When CdSbGaS4 (I-4, No. 82) is calculated with HSE06@PBE, the calculated band gap is 1.32 eV.